surface-bound Ta(CH3)Cl2 on aluminum-terminated Al3Ta(110) was studied in rev-vdW-DF2, where its r_max(Ta–Cl), adsorbate-internal bonds equals 2.55 Å.